First-principles data

Crystal  Symmetry  Case  Method  Remark  Result
rhombohedral GaInZnO4  R3m, rhombohedral  point defect Nb(Ga), ordered host, defect charge +2, carrier scattering of phonons omitted, direction-averaged  HSE06 (partly with r²SCAN force constants) + T-matrix and Boltzmann transport  the same calculation in r2SCAN missed its lab check on dopants that give free carriers; the defect's scattering is probably a little low; the real, disordered material conducts heat much less well  defect concentration giving ΔκL/κL,0 = −10% at room temperature 9.2e+19 cm^-3
bixbyite In2O3  Ia-3  vacancy of O next to a vacancy of O, charge +2  r²SCAN  such values missed their lab check, which had only other elements  ΔEB(In 3d) w.r.t. perfect bulk (initial-state approx., 1 atom, 1.4 Å from defect center) 1.04 eV; initial-state ΔEB(In 3d) w.r.t. perfect crystal (avg. of 2 atoms at r = 3.0 Å from defect center, lower-valued of 2 site types at this r) 0.98 eV; average initial-state In 3d core-level shift (CLS, binding-energy scale) from pristine bulk for 2 atoms in the shell 3.0 Å from the defect center, higher in value of the shell's 2 environments 1.08 eV; In 3d binding-energy shift from the defect-free crystal in the initial-state approximation (average of 2 atoms 3.7 Å from the defect center) 0.85 eV
bare anatase TiO2(101)  -  ordered monolayer of the sulfonic acid C8H18O3S (R-SO3H → RSO3* + H*, R = octyl, H* on a surface anion), 3.45 molecules per nm², 2 per cell  rev-vdW-DF2  -  number of gauche defects in the tails 0 per cell; average number of bonds to the surface 1.5 per molecule; mean bonding distance between oxygen in the molecule and titanium in the surface 2.06 Å
α-cristobalite SiO2(101) with 4.9 single silanols per nm²  -  N atom (in C6H19GaHfN3O2; bonded to 2 C and Hf; one of 3 alike) of the adsorbed product of the step Ga-O-H* + Hf(NMe2)4 → Ga-O-Hf(NMe2)3* + HNMe2 (earlier: GaMe3 binds at O-H and loses Me as CH4, then H2O replaces the grafted group's Me with OH, releasing CH4 (twice)), coverage 0.61 per nm²  HSE06 ΔSCF on r²SCAN+rVV10 geometries  its lab check passed, but had no case like this; the product may have lower forms  N 1s BE (vs. E_vac of the adsorbate-free surface, one-point calibration to experiment) 403.34 eV
amorphous indium zinc oxide with an atomic In:Zn ratio of 1:1  -  O atom (bonded to 4 Zn; 2.96 Å from the defect) at an O vacancy holding one H (charge +1; as H on metal; the missing O was bonded to 2 In and 1 Zn; nearest metals Zn at 1.9 Å, In at 1.9 Å, In at 2.1 Å, Zn at 3.4 Å and Zn at 3.5 Å)  HSE06 on r²SCAN geometries  such values missed their lab check; a learned potential made the glass  C_Q(¹⁷O) -1.73 MHz
gaseous InF(OH)2  -  name: fluorodihydroxoindium  ωB97X-D3(BJ)  -  charge on the In atom from Hirshfeld population analysis (HPA) 0.87 e; charge on the F atom from Hirshfeld population analysis (HPA) -0.38 e; net charge of each hydroxo group from Hirshfeld population analysis -0.25 e
a single Cu adatom on one layer of pseudomorphic Cu on Ru(0001)  -  -  transition-state theory on r²SCAN+rVV10  not checked against measurements; the added element's arrangement is assumed; only a scale, as the barrier is under 3 kT  single-path hopping rate in the most favorable direction at 100 °C 1.6e+11 s⁻¹; single-path hopping rate in the most favorable direction at 250 °C 3.4e+11 s⁻¹; single-path hopping rate in the most favorable direction at 400 °C 5.1e+11 s⁻¹
gaseous IrCp(OH2)  -  name: aqua(cyclopentadienyl)iridium  ωB97X-D3(BJ)  a ground state's spin is unsure  charge on the Ir atom from Hirshfeld population analysis (HPA) -0.11 e; total Hirshfeld charge of the cyclopentadienyl group -0.12 e; Hirshfeld charge on the aqua ligand 0.23 e; Hirshfeld spin on Ir 1.56; Hirshfeld spin population on the Cp ligand 0.38; Hirshfeld spin population on the aqua ligand 0.06